Calculations on Pt$_4$Pd$_3$Si (space group No. 139) (shear strain of +3.38% between the [110] and [001] directions) with DFT-LDA yield an average DOS within approximately ±0.2 eV of the Fermi level of 1.000 states/eV per atom.
Calculations on V$_5$Ag (space group No. 65) with optB88-vdW yield an average DOS within approximately ±0.2 eV of the Fermi level of 0.959 states/eV per atom.
Calculations on Mg$_2$ScPd$_3$ (space group No. 123) with r²SCAN yield an average DOS within approximately ±0.2 eV of the Fermi level of 0.434 states/eV per atom, a direction-averaged Drude plasma frequency of 6.388 eV, an ab-plane unscreened plasma frequency of 6.142 eV, a ħω_p,c of 6.853 eV, a bulk resistivity × MFP, directional mean of 9.689 10⁻¹⁶ Ω m² and a (ρλ)_ab of 10.79 10⁻¹⁶ Ω m².
Calculations on BaAg$_5$ (space group No. 216) with HSE yield an average DOS within approximately ±0.2 eV of the Fermi level of 0.605 states/eV per atom.
Calculations on LaIr$_3$Ge$_2$ (space group No. 191) with r²SCAN yield an average DOS within approximately ±0.2 eV of the Fermi level of 0.329 states/eV per atom, a direction-averaged Drude plasma frequency of 4.959 eV, an ab-plane unscreened plasma frequency of 2.846 eV, a ħω_p,c of 7.588 eV, a bulk resistivity × MFP, directional mean of 17.54 10⁻¹⁶ Ω m² and a (ρλ)_ab of 40.46 10⁻¹⁶ Ω m².
With r²SCAN, we obtain for La2CoSn (space group R3m) (+1.6% biaxial strain in the (11-20) plane) an average DOS within approximately ±0.2 eV of the Fermi level of 0.913 states/eV per atom, a mean Fermi velocity ⟨v$_F$⟩ of 2.278 10⁵ m/s, a strain energy per atom of 1.827 meV per atom and an average in-plane stress (σ$_{xx}$ + σ$_{yy}$)/2 (tensile > 0) of 0.646 GPa.
With r2SCAN+rVV10, we obtain for NbPd$_2$P$_2$ (space group No. 164) an average DOS within approximately ±0.2 eV of the Fermi level of 0.524 states/eV per atom.
With HISS, we obtain for Ni2GaSi (space group P63/mmc) an average DOS within approximately ±0.2 eV of the Fermi level of 0.217 states/eV per atom.
With GGA-PBEsol, we obtain for Ir2MgGa (space group Fm-3m) an average DOS within approximately ±0.2 eV of the Fermi level of 0.292 states/eV per atom, a mean Fermi velocity ⟨v$_F$⟩ of 8.839 10⁵ m/s, a direction-averaged Drude plasma frequency of 6.880 eV and a bulk resistivity × MFP, directional mean of 10.66 10⁻¹⁶ Ω m².
Calculations on Sr2CuAg (space group P4/mmm) with PBEsol+SOC yield an average DOS within approximately ±0.2 eV of the Fermi level of 0.798 states/eV per atom and a mean Fermi velocity ⟨v$_F$⟩ of 4.622 10⁵ m/s.
Calculations on CaRu2SiGe (space group I4mm) with vdW-DF-cx yield an average DOS within approximately ±0.2 eV of the Fermi level of 0.418 states/eV per atom.
Calculations on NiCu$_2$Al (space group No. 123) with LAK yield an average DOS within approximately ±0.2 eV of the Fermi level of 0.446 states/eV per atom and a mean Fermi velocity ⟨v$_F$⟩ of 5.706 10⁵ m/s.
Calculations on YRuZn (space group No. 187) with BEEF-vdW yield an average DOS within approximately ±0.2 eV of the Fermi level of 0.417 states/eV per atom and a mean Fermi velocity ⟨v$_F$⟩ of 5.325 10⁵ m/s.
With DFT-LDA, we obtain for NbIn3 (space group I4/mmm) an average DOS within approximately ±0.2 eV of the Fermi level of 0.243 states/eV per atom and a mean Fermi velocity ⟨v$_F$⟩ of 2.787 10⁵ m/s.
With HSE12s, we obtain for Cu$_2$HfP$_2$ (space group No. 164) (at 8 GPa) an average DOS within approximately ±0.2 eV of the Fermi level of 0.077 states/eV per atom.
With HSE, we obtain for white tin (Sn) (+1% isotropic strain within the (110) plane) an average DOS within approximately ±0.2 eV of the Fermi level of 0.419 states/eV per atom, a mean Fermi velocity ⟨v$_F$⟩ of 14.27 10⁵ m/s, a strain energy per atom of 1.700 meV per atom and an average in-plane stress (σ$_{xx}$ + σ$_{yy}$)/2 (tensile > 0) of 1.008 GPa.
Calculations on Ag$_2$Au (space group No. 139) (+2% isotropic strain within the (001) plane) with DFT-LDA yield an average DOS within approximately ±0.2 eV of the Fermi level of 0.277 states/eV per atom and a mean Fermi velocity ⟨v$_F$⟩ of 11.81 10⁵ m/s.
With GGA-PBEsol, we obtain for TaAu$_2$Cu (space group No. 99) an average DOS within approximately ±0.2 eV of the Fermi level of 0.609 states/eV per atom, an arithmetic mean of the Voigt and Reuss shear moduli of 47.62 GPa, a Young's modulus (Voigt–Reuss–Hill average) of 131.7 GPa, an elastic stiffness coefficient c$_{11}$ of 248.4 GPa, an elastic stiffness coefficient c$_{12}$ of 150.3 GPa and an elastic stiffness coefficient c$_{13}$ of 167.6 GPa.
With SOGGA11, we obtain for YRhBC (space group No. 129) an average DOS within approximately ±0.2 eV of the Fermi level of 0.419 states/eV per atom.
Calculations on tetragonal ZnNi2AuN (space group P4/mmm) (constrained to the MgNi2AuN lattice) with DFT-LDA yield an average DOS within approximately ±0.2 eV of the Fermi level of 0.679 states/eV per atom and a maximum local spin moment of 0.000 μ_B.
Calculations on AuSb$_2$ (space group No. 58) with SCAN+rVV10 yield an average DOS within approximately ±0.2 eV of the Fermi level of 0.433 states/eV per atom.
With GGA-PBEsol, we obtain for W$_5$Ag (space group No. 65) (-1% isotropic strain within the (001) plane) an average DOS within approximately ±0.2 eV of the Fermi level of 0.860 states/eV per atom, a strain energy per atom of 4.632 meV per atom and an average in-plane stress (σ$_{xx}$ + σ$_{yy}$)/2 (tensile > 0) of -4.899 GPa.
With r2SCAN+SOC, we obtain for Cu$_2$In (space group No. 129) an average DOS within approximately ±0.2 eV of the Fermi level of 0.363 states/eV per atom.
Calculations on Ti (space group No. 223) with TM yield an average DOS within approximately ±0.2 eV of the Fermi level of 2.082 states/eV per atom, a spin polarization around the Fermi energy of -21.79 % and a maximum local spin moment of 0.527 μ_B.
Calculations on ordered Si$_{2.5}$Ge$_{0.5}$C$_2$ (space group No. 8) with WC yield an average DOS within approximately ±0.2 eV of the Fermi level of 0.096 states/eV per atom.
With SOGGA11, we obtain for LaLuS2 (space group P4/mmm) an average DOS within approximately ±0.2 eV of the Fermi level of 0.492 states/eV per atom and a mean Fermi velocity ⟨v$_F$⟩ of 7.400 10⁵ m/s.
Calculations on TaMo$_4$N$_5$ (space group No. 38) with HSE yield an average DOS within approximately ±0.2 eV of the Fermi level of 0.409 states/eV per atom.
Calculations on CaMgPd$_2$Si$_2$ (space group No. 164) (lattice fixed to that of CaMgPd$_2$Ga$_2$) with GAM (remark: doubtful: it relaxed to a cell whose proportions differ from the given one's by over 8%) yield an average DOS within approximately ±0.2 eV of the Fermi level of 0.423 states/eV per atom.
Calculations on PtNi$_2$Ga (space group No. 123) with GGA-PBEsol yield an average DOS within approximately ±0.2 eV of the Fermi level of 0.896 states/eV per atom, a mean Fermi velocity ⟨v$_F$⟩ of 2.562 10⁵ m/s, a spin polarization around the Fermi energy of -27.32 % and a maximum local spin moment of 0.272 μ_B.
Calculations on Ca$_2$Pt$_3$Si (space group No. 166) with GGA-PBEsol yield an average DOS within approximately ±0.2 eV of the Fermi level of 0.465 states/eV per atom, an arithmetic mean of the Voigt and Reuss shear moduli of 58.57 GPa, a Young's modulus (Voigt–Reuss–Hill average) of 153.9 GPa, an elastic stiffness coefficient c$_{11}$ of 250.0 GPa, an elastic stiffness coefficient c$_{12}$ of 81.63 GPa and an elastic stiffness coefficient c$_{13}$ of 85.55 GPa.
Calculations on Sc$_4$Sb$_3$Se (space group No. 221) with GGA-PBEsol yield an average DOS within approximately ±0.2 eV of the Fermi level of 0.300 states/eV per atom, an arithmetic mean of the Voigt and Reuss shear moduli of 41.97 GPa, a Young's modulus (Voigt–Reuss–Hill average) of 106.2 GPa, an elastic stiffness coefficient c$_{11}$ of 176.5 GPa, an elastic stiffness coefficient c$_{12}$ of 24.89 GPa and an elastic stiffness coefficient c$_{44}$ of 27.62 GPa.
Calculations on Co$_2$LiSn (space group No. 225) with r²SCAN yield an average DOS within approximately ±0.2 eV of the Fermi level of 0.484 states/eV per atom and a mean Fermi velocity ⟨v$_F$⟩ of 4.657 10⁵ m/s.